First-principles data

| Compound | Space group | System | Method | Result |
|---|---|---|---|---|
| HgSnAs2 | P-4m2 | - | r2SCAN+rVV10 | magnetic moment 0.00 μB/atom |
| Ge4Se7F2 | C2 | (001) surface | band alignment in G0W0 (on r2SCAN's bands) | ionisation energy of the most stable surface (G₀W₀) 8.42 eV; electron affinity χ at the G_0W_0 level 5.73 eV |
| Tl2TeO4 | P42/mbc | - | DFT-r2SCAN | average volume per atom 19.4 Å3/atom |
| Tc6CoIr3 | P21/m | - | DFT-r2SCAN | average volume per atom 13.8 Å3/atom |